## Cu at the Σ7 (321)[-111] symmetric tilt grain boundary in bcc Mo, one solute per 0.93 nm² of boundary area
DFT-PBEsol results
remark: the same calculation in r2SCAN missed its lab check
lowest segregation energy, referenced to a substitutional site in bulk Mo (negative values favour segregation): -0.96 eV

## amorphous In-Ga-Zn oxide (In:Ga:Zn = 1:2:1), Zn atom (neighbours O at 1.93, 1.99, 2.00 and 2.01 Å; nearest metal Ga at 3.03 Å), defect-free, quenched sample 1
LAK ΔSCF on r2SCAN geometries results
remark: not checked against measurements; a learned potential made the glass
ΔE_B(Zn 2p) with respect to the pristine-film Zn average: 0.06 eV

## Si-rich a-SiN:H with 13 at.% H (Si52N56H16 model), reaction Si-H + HF → Si-F + H2 of one molecule with one Si-H bond, at one 1.49 Å bond picked for a low product, with the attacked Si bonded to 1 H and 3 N, and the leaving H to 1 Si, before the molecule comes
r2SCAN+rVV10 results
remark: the glass is a bond-switching model
QTAIM charge of the attacked Si center: 2.99 e
Bader charge on the leaving H atom: -0.68 e

## amorphous hydrogenated silicon with 10 at.% hydrogen content (simulated as H12Si108), reaction Si-H + HF → Si-F + H2 of one molecule with one Si-H bond, at one representative 1.5 Å bond, attacked Si with bond lengths Si–H 1.50 Å and Si–Si 2.30, 2.30 and 2.36 Å, leaving H bonded to 1 Si
r2SCAN on r2SCAN+rVV10 geometries results
remark: the same calculation in r2SCAN+rVV10 missed its lab check on reaction energies; a learned potential made the glass; some cells of the glass have a lower form
ΔE_r (free gas + empty glass → reacted glass + free gaseous byproduct, < 0 if favorable): -0.97 eV

## gaseous Sn(NEtMe)4, name: tetrakis(ethylmethylamido)tin
binary-encounter-Bethe (BEB) theory on Hartree-Fock orbitals with an ωB97M-V threshold results
remark: not checked against measurements
peak electron-impact TICS: 44.3 Å²
electron energy at the ionization cross section maximum: 76 eV

## monoclinic ZrO2, Se_O, q = 0, 3-fold coordinated O site, host O–Zr bond lengths 2.05–2.16 Å
DFT-r2SCAN results
Bader partial charge q on one oxygen atom lying 4.1 Å from the defect center: -1.35 e
Bader partial charge q on one oxygen atom lying 4.4 Å from the defect center: -1.34 e

## Be-Ti co-doped wurtzite AlN with 25% Be and 25% Ti on the cation sites, single-domain, fully relaxed Al24Be12Ti12N48 supercell, one special quasi-random structure
DFT-PBEsol results
remark: not checked against measurements; linear only in small strains
piezoelectric coefficient e33: 3.34 C/m2
piezoelectric coefficient e31: -0.43 C/m2
piezoelectric coefficient e15: -0.04 C/m2
e31,f piezoelectric coefficient of a substrate-clamped film: -2.73 C/m2

## gas-phase ion-pair formation e⁻ + MoCpCl(CO) → MoCp(CO)⁺ + Cl⁻ + e⁻
ωB97M-V//ωB97X-D3(BJ) results
remark: not checked against measurements
thermochemical threshold E_th(0 K): 7.30 eV

## layered hexagonal (held flat) AlN with Sb on 16.7% of the cation sites, stress-free, one quasi-random Al40Sb8N48 cell
DFT-PBEsol results
remark: not checked against measurements
total energy difference with respect to the wurtzite phase: 237.9 meV per formula unit

## prereaction complex for gas-phase formation of SiHCl2NHN(CH3)2 and H2 from SiH2Cl2 and (CH3)2NNH2 by protonolysis, spin singlet
ωB97X-D3(BJ) results
H–H distance (bond formed in the reaction): 2.12 Å
Mayer bond index for the H-H bond formed by the reaction: 0.00

## bond scission in a free GeH(CF3) molecule to form GeH and CF3
CCSD(T)//ωB97X-D3(BJ) results
remark: not checked against measurements
ΔE_diss(0 K): 2.70 eV

## O-site N in amorphous Ga-Zn mixed oxide ([Ga]:[Zn] = 5:1), at an O site with original Ga–O bond lengths of 1.83, 1.84 and 1.92 Å, E_F at the CBM, referenced to ½N2 and ½O2
DFT-HSE06 results
remark: a learned potential made the glass; not checked against measurements, and a related check on crystals missed; a single hole may be bound too weakly; one site in one model
defect formation energy, q = 0: 4.79 eV

## amorphous Ga-Zn oxide (Ga:Zn = 1:2), Zn atom (with a share of the trapped electrons; neighbours O at 2.01, 2.04 and 2.08 Å; nearest metal Zn at 2.50 Å; 1.87 Å from the defect) at an O vacancy holding one H (charge -1; as H on metal; the missing O was bonded to 4 Zn; nearest metals Zn at 1.6 Å, Zn at 1.8 Å, Zn at 1.9 Å, Zn at 2.1 Å and Zn at 2.9 Å)
DFT-r2SCAN results
remark: not checked against measurements; a learned potential made the glass; it may ionize in a larger cell; metals trap two of the electrons, and in HSE06 such forms are almost never as stable as charge +1; without the cell's charged background, about 0.2 eV higher per unit of positive charge; with the core hole its sign may differ
initial-state chemical shift of the Zn 1s binding energy from its mean in the defect-free film: 0.54 eV
Zn 1s binding energy shift without final-state effects, relative to the same atom in the absence of the defect: 0.94 eV

## gas-phase reaction GaCl2(OiPr) → GaCl(OiPr) + Cl
PBE0-D3(BJ) results
remark: not checked against measurements
BDE_298: 402.6 kJ/mol
reaction entropy at a temperature of 298 K and a pressure of 1 bar: 131 J/(mol K)

## AgMo6Te6 (space group C2/m, No. 12), r²SCAN geometry, b < c < a setting
PBEsol + Boltzmann transport with a constant relaxation time results
remark: the same calculation in r2SCAN missed its lab check on Hall coefficients for a constant mean free path; without dispersion, so weakly bound layers or chains may lie too far apart; the mean Hall coefficient's sign depends on the scattering that is assumed; so anisotropic that a polycrystal's value can lie far from the mean
orientationally averaged weak-field ordinary Hall coefficient at 295 K: -3.59 ×10⁻¹⁰ m³/C

## the reaction AlH2(Me-amd)* → AlH2* + Me-amd* on Ir(111), Me-amd: N,N'-dimethylacetamidinate
harmonic transition-state theory on optB88-vdW//rev-vdW-DF2 results
remark: the same calculation in rev-vdW-DF2 missed its lab check on barriers
base-10 logarithm of the reactive sticking coefficient at 300 °C: 0.0

## an isolated pair of neutral C and Sb atoms, lowest electronic state found, the interaction energy over the bare nuclei's repulsion
scalar-relativistic r2SCAN results
remark: not checked against measurements
interatomic screening function at 1.1 Å separation: 0.00859
interatomic screening function at 1.2 Å separation: 0.00553
interatomic screening function at 1.3 Å separation: 0.00319
interatomic screening function at 1.4 Å separation: 0.00146
interatomic screening function at 1.5 Å separation: 0.000239
interatomic screening function at 1.6 Å separation: -0.000584

## gaseous MoCl5(SMe), name: pentachloro(methanethiolato)molybdenum
binary-encounter-Bethe (BEB) theory on Hartree-Fock orbitals with an ωB97M-V threshold results
remark: not checked against measurements; its ionization threshold is unsure; Hartree-Fock's electronic state may differ from DFT's; spin-contaminated
70 eV total electron ionisation (EI) cross-section: 25.0 Å²
100 eV total electron ionisation (EI) cross-section: 24.2 Å²
200 eV total electron ionisation (EI) cross-section: 18.9 Å²
500 eV total electron ionisation (EI) cross-section: 10.9 Å²
1000 eV total electron ionisation (EI) cross-section: 6.59 Å²

## O vacancy near the interface of the (001) face of monoclinic HfO2 on amorphous SiO2, 0.2 Å into the monoclinic HfO2 from interface 1, at a site bonded to 2 Hf + 1 Si
TASK results
remark: one site in one model; a metastable level in HSE06; the same calculation in HSE06 missed its lab check
height of the +1/0 charge-state transition level above the valence band maximum of monoclinic HfO2: 2.47 eV

## ZnTe (space group F-43m, No. 216), Sb_Zn
r2SCAN+rVV10 with HSE06 band edges results
remark: spin-orbit coupling matters here, and is left out; a charge may not be stable
trap level E_t − E_v (+/2+): 0.10 eV
trap depth E_c − E_t (+/2+): 2.23 eV
trap level E_t − E_v (2-/-): 2.21 eV
trap depth E_c − E_t (2-/-): 0.11 eV

## rock-salt TiN
rev-vdW-DF2 results
highest phonon wavenumber, LO-TO splitting not included: 606 cm⁻¹
phonon zero-point energy: 0.073 eV per atom
lattice vibrational entropy at T = 298 K per mol of formula units: 30.5 J/(mol K)

## amorphous indium-zinc oxide (5:1 In:Zn), O atom (neighbours In at 2.14 Å (which has 6 O), In at 2.16 Å (5 O), In at 2.16 Å (6 O), In at 2.32 Å (6 O)), quenched structure 1, no defects
r2SCAN ΔSCF results
remark: not checked against measurements; a learned potential made the glass
ΔE_B(O 1s) with respect to the pristine-film O average: 0.28 eV

## La-substituted AlN in the layered hexagonal phase, kept flat, with La at 16.7% cation-site occupancy, stress-free, Al40La8N48 SQS supercell, one configuration
DFT-r2SCAN results
remark: not checked against measurements
lattice constant a: 3.448 Å
c lattice parameter: 4.518 Å

## clean C54-TiSi2(001), reaction [C4H9O3P]* + Ru(tmm)(CO)3 → [C4H9O3P]Ru(tmm)(CO)2* + CO (Ru(tmm)(CO)3 = tricarbonyl(trimethylenemethane)ruthenium) at a full inhibitor layer of butylphosphonic acid (bound by BuPO3H2 → PC4H10O3* + H*; 3.8 per nm²), supercell area 1.57 nm², p_gas = 10 Pa
transition-state theory on rev-vdW-DF2//r2SCAN+rVV10 results
remark: not checked against measurements; the slab has a lower form; with estimated vibrations
Arrhenius activation energy at 250 °C, relative to the adsorbed state: 2.18 eV
log10 of the first-order rate constant for reaction of the adsorbed species, in s⁻¹, at 250 °C: -9.6
log10 k_r (reverse reaction, k_r in s⁻¹) at 250 °C: 11.0
log10 of the reactive uptake coefficient at 250 °C: -22.3